{"formula": "cubic Na₃SbSe₄", "case": "under biaxial strain of +0.5% in the (001) plane", "xc": "PBEsol", "min. optical phonon freq. at Γ (imag. as negative) [1/cm]": 58.39}
{"formula": "antifluorite Mg₂Sn", "sg": "Fm3̄m", "case": "under biaxial strain of +3% in the (001) plane", "xc": "PET-MAD-S 1.6 (machine-learned potential)", "min. optical phonon freq. at Γ (imag. as negative) [1/cm]": 171.5}